formula & system & functional & remark & transition level above valence band of Si0.5Ge0.5 (+2/+1) [eV] & transition level above valence band of Si0.5Ge0.5 (+2/0) [eV] & transition level above valence band of Si0.5Ge0.5 (+1/0) [eV] \\
\hline
a Ge dangling bond (backed by two Si and one Ge) with added OH near the interface of SiO2 on relaxed Si0.5Ge0.5(001) & 0.9 Å into the Si0.5Ge0.5 from interface 1 & TASK & one site in one model; one charge is only metastable; a lower structure may be missing; the passivant also bonds to other atoms; its rebonding leaves an atom further out short of a bond; the same calculation in HSE06 missed its lab check & -0.44 & -0.72 & -1.00 \\